DFT results

low-density amorphous InGaZnO$_{4}$ (4.75 g/cm³), O atom (bonded to 3 In and 1 Ga; 3.97 Å from the defect) at an O vacancy (charge 0; the missing O was bonded to 3 In and 1 Ga; nearest metals In at 2.0 Å, Ga at 2.0 Å, In at 2.2 Å, In at 2.5 Å and Zn at 3.5 Å) | r²SCAN (remark: not checked against measurements; a learned potential made the glass; with the core hole its sign may differ) | O 1s BE shift (initial state only) vs. mean O BE of the defect-free film -0.39 eV | initial-state contribution to the O 1s binding energy shift, referenced to the same atom with no defect present -0.09 eV